Calculated properties

Pr-doped polar orthorhombic Hf0.5Zr0.5O2 (Pca2₁) with Pr on 6.25% of cation sites and charge-compensating vacancies on 1.56% of O sites, zero external stress, random alloy modelled by one Hf15Zr15Pr2O63 SQS by r²SCAN+rVV10 => Bader charge of Pr (average) 2.21 e, Bader charge of Hf (average) 2.73 e, Bader charge of Zr (average) 2.68 e, Bader charge of O (average) -1.36 e